Li2AuSn in F-43m was studied in DFT (LDA), where its ΔHf equals -0.61 eV per atom.